r²SCAN + spin-orbit coupling predicts that BaTe2 (space group Pnma) (remark: The undoped crystal's own electrons and holes change the coefficient by 10 μV/K or more up to 10¹⁸ per cm³ at 600 K and up to 10¹⁹ at 900 K, and the second set's often at heavier doping and lower temperature too. Those values, of which some even have their sign reversed, hang on the gap, and on giving electrons and holes the same relaxation time. r2SCAN usually makes a gap too narrow. HSE06 gives these bands a gap of 0.76 eV) has an intrinsic conductivity normalised by the relaxation time τ at 300 K of 5.8e-05 ×10¹⁸ per Ω m s, an intrinsic conductivity normalised by the relaxation time τ at 600 K of 0.041 ×10¹⁸ per Ω m s and an intrinsic conductivity normalised by the relaxation time τ at 900 K of 0.41 ×10¹⁸ per Ω m s.
HSE06 + spin-orbit coupling predicts that electrons in Ba2InO3F (space group P4/nmm) has a thermoelectric power at 300 K and a carrier density of 1e+18 cm⁻³ of -374 uV/K, a thermoelectric power at 300 K and a carrier density of 1e+19 cm⁻³ of -187 uV/K and a thermoelectric power at 300 K and a carrier density of 1e+20 cm⁻³ of -57 uV/K.
r²SCAN predicts that La4O4Se2S (space group Amm2) (at a temperature of 300 K) has a frequency below which phonons contribute 50% of κL in 100 nm grains of 76 1/cm and a frequency below which phonons contribute 90% of κL in 100 nm grains of 336 1/cm.
r²SCAN gives VBiBa2O6 (space group Cmc2_1) a maximum TSM electromechanical coupling k² of 3.6 %, a maximum e31,f of 0.43 C/m² and a maximum thin-film energy harvesting figure of merit of 1.7 GPa.
r²SCAN and r²SCAN+rVV10 gives Sb2Te3 (space group P-3m1) a highest longitudinal-optic (LO) polar mode frequency of 168 1/cm.
r²SCAN predicts that In4Sb2S9 (space group P-3c1) has a √⟨u²⟩ per Cartesian component for In at 298 K of 0.115 Å, a √⟨u²⟩ per Cartesian component for Sb at 298 K of 0.123 Å and a √⟨u²⟩ per Cartesian component for S at 298 K of 0.112 Å.
r²SCAN+rVV10 gives beta-GeSe2 (space group P2_1/c) a specific heat at constant volume at 298 K of 0.304 kJ/(kg K).
r²SCAN predicts that Sn4CaSr3O12 (space group Pm) (at a temperature of 600 K) has a third- to second-order force ratio F3/F2 in percent at classical thermal displacements of 21, a percentage of the inverse lifetime of heat-carrying phonons due to four-phonon collisions of 17 and a Wigner coherence term as a percentage of total κL of 30.